Computed values

the reaction CH3OH* → CH2OH* + H* on Rh(211) precovered with 2.8 CH2CHCH2 per nm², 1.07 nm² cell
functional: r²SCAN+rVV10//rev-vdW-DF2
remark: not checked against measurements; the slab's lower magnetic state isn't used
ΔE$_{rxn}$ (species adsorbed separately): -0.13 eV

reaction Al(C2H5)2(acac)* → Al(C2H5)(acac)* + C2H5* on Al/Ru-terminated RuAl(110), acac: acetylacetonate
functional: r²SCAN+rVV10//rev-vdW-DF2
remark: this method puts whole depositions too far uphill; the slab's lower magnetic state isn't used
ΔE$_{rxn}$ (species adsorbed separately): -0.55 eV

hydroxylated rutile SnO$_2$(110) with 4.7 terminal and 4.7 bridging OH groups per nm², reaction O-H* + O-SnCl3* → (O)2SnCl2* + HCl (later ligand exchange; following O-H* + SnCl4 → O-SnCl3* + HCl; the grafted Sn is bonded to one O and one OH of the surface), 1.29 nm² cell
functional: rev-vdW-DF2//r²SCAN+rVV10
remark: not checked against measurements; sensitive to the slab's thickness
energy of reaction to the separated products: 1.12 eV
E$_{rxn}$, adsorbed final state, no desorption: 0.68 eV
energy required to desorb the gaseous product: 0.44 eV

reaction CoCp(CO)2* → Co(cyclo[CCHCHCHCH])(CO)2* + H* on Co/Si-terminated CoSi2(110)
functional: r²SCAN+rVV10//rev-vdW-DF2
remark: this method puts whole depositions too far uphill
ΔE$_{rxn}$ (species adsorbed separately): -0.61 eV

reaction of adsorbed HI with adsorbed O to give adsorbed OH and adsorbed I on the (0001) surface of Ti$_5$Si$_3$ terminated by both Si and Ti
functional: optB88-vdW//rev-vdW-DF2
remark: not checked against measurements; the program warned about an electronic state; an adsorbed atom has sunk below the surface
ΔE$_{rxn}$ (species adsorbed separately): -0.92 eV

fluorine-passivated α-Al$_2$O$_3$(0001) with 10.2 fluorine atoms per nm², ligand transfer F* + TiCl4 → Cl* + TiFCl3, which hands Cl to a top Al atom (originally bonded to 2 O and 2 F; already with 2 Cl in place of as many F), 1.37 nm² cell
functional: RPBE//r²SCAN+rVV10
remark: not checked against measurements; the ligand ends on another atom; the starting surface has a lower form
energy of the separated products relative to the separated reactants: 0.01 eV

transfer of one hydrogen atom from SiH$_3$Cl* to the surface, leaving SiH$_2$Cl*, on CoSi(100) (Co/Si-terminated, 3.4 preadsorbed CO/nm²), 1.17 nm² cell
functional: rev-vdW-DF2
remark: not checked against measurements; it may split as it lands
ΔE$_{rxn}$ (species adsorbed separately): -0.12 eV

reaction SiH$_2$Cl$_2$* → SiH$_2$Cl* + Cl* on Si-terminated PtSi(011) (axes b < a < c) precovered with 5.1 F per nm², 1.58 nm² cell
functional: RPBE//rev-vdW-DF2
remark: not checked against measurements; the surface itself rearranges; the layer rearranges into a higher form than its reference, and a lower one may exist
ΔE$_{rxn}$ (species adsorbed separately): 1.29 eV

hydroxylated bixbyite Y$_2$O$_3$(111) with 3.1 bridging OH/nm², reaction O-H* + TiCl4 → O-TiCl3* + HCl (first ligand exchange), 1.94 nm² cell
functional: r²SCAN+rVV10
remark: not checked against measurements; other bonds change too
reaction energy with both reactants and products at infinite separation: -2.01 eV
energy required to desorb the gaseous product: 0.38 eV

clean (10$\bar{1}$0) surface of AlN, reaction TiCl4 → TiCl3* + Cl* (dissociative adsorption), 0.93 nm² cell
functional: r²SCAN+rVV10
remark: not checked against measurements; other bonds change too
energy of reaction, from isolated reactants to product: -4.11 eV

Hf$_2$Si$_2$O$_5$N$_2$ glass, reaction Si-O + HCl → Si-Cl + H-O of one molecule with one Si-O bond, at one 1.7 Å bond picked as typical, with the attacked Si bonded to 3 O and 1 N, and the leaving O to 2 Si and 1 Hf at angles of 121° and 127° to the bond
functional: rev-vdW-DF2 on r²SCAN+rVV10 geometries
remark: the same calculation in r2SCAN+rVV10 missed its lab check on reaction energies; a learned potential made the glass; other bonds change too; the search is unsure in glasses with a metal; the molecule splits at another bond first
overall reaction energy from the free gas molecule and guest-free glass to the product (negative if downhill): 2.75 eV

bare Pd(111) facet, reaction ZnEt2 → ZnEt* + Et* (dissociative adsorption), 1.05 nm² cell
functional: r²SCAN+rVV10
remark: not checked against measurements; r2SCAN+rVV10's magnetism here may be an artefact
energy of reaction, from isolated reactants to product: -2.45 eV
ΔE$_{rxn}$ from the separated reactants to the product, at the most favourable site found: -2.71 eV

the reaction CH2C(CH)N* → CH2CCH* + N* on Al/Cu-terminated θ-CuAl2(101)
functional: rev-vdW-DF2
remark: not checked against measurements; the surface itself rearranges
ΔE$_{rxn}$ (species adsorbed separately): -0.03 eV

surface reaction CH$_2$CHCHC_ads → CHCHCHC_ads + H_ads on NiSi(010) terminated by both Ni and Si atoms (axis convention b < a < c)
functional: RPBE//rev-vdW-DF2
remark: not checked against measurements; the surface itself rearranges
ΔE$_{rxn}$ (species adsorbed separately): 0.04 eV

cyclo[CCCH$_2$CH$_2$CH(O)CCH$_2$CH](ads) + O(ads) → cyclo[CCCH$_2$CH$_2$CH(O)CCHCH](ads) + OH(ads) on Ir(100)
functional: r²SCAN+rVV10//rev-vdW-DF2
remark: not checked against measurements
ΔE$_{rxn}$ (species adsorbed separately): -0.26 eV

the reaction SiH3CH3* → CH3* + SiH3* on Si-terminated NbSi2(10-12) precovered with 3.9 N(CH3)2 per nm², 1.53 nm² cell
functional: r²SCAN+rVV10//rev-vdW-DF2
remark: not checked against measurements; an adsorbed state may be short-lived
ΔE$_{rxn}$ (species adsorbed separately): -0.25 eV